Computed values

Ni6Zn2C (Fm-3m), (111) surface, 16.6 Å film / HSE06 hybrid DFT / density of states within about 0.2 eV of the Fermi level: 0.278 states/eV per atom
(10-10)-oriented Nb2RuAl3 surface (P63/mmc), t_film = 8.9 Å / HSE06 hybrid DFT / density of states within about 0.2 eV of the Fermi level: 0.461 states/eV per atom
Sn2SiGeN4 (Cm) / DFT (PBEsol) / bulk modulus: 124 GPa
Ga7AlSe7S (P3m1), Ge-for-Ga substitution (site 4 of 7), 1 of 21 replaced / r2SCAN+D3(BJ) (remark: doubtful) / net spin moment of the cell: 0.250 μB / largest spin moment on one atom: 0.043 μB
SrCuO6I (P312) / DFT (PBEsol) / bulk modulus: 94 GPa
Pt2TeSe (P-6m2) / PET-MAD-S 1.6 (machine-learned potential) / volume: 20.4 Å³/atom
(100)-oriented Ag8Al surface (I4/mmm), t_film = 12.8 Å / HISS (remark: doubtful: it includes the strain energy of another functional's geometry) / surface energy: 0.97 J/m2
LaRuIrB2 (I-4m2) / r2SCAN+SOC / density of states within about 0.4 eV of the Fermi level: 0.335 states/eV per atom